Formula & Case & Theory & Remark & ΔEf, charge state 0 [eV] \\
\hline
a Si vacancy near the interface of pseudomorphic Si0.5Ge0.5 on Si(001) & 0.7 Å into the Si from interface 1, at a site bonded to 1 Ge + 3 Si, Fermi level at the VBM of Si0.5Ge0.5, against Si & HSE & one site in one model; a nearby site is lower; a lower state of another sort isn't counted; not checked against measurements & 3.84 \\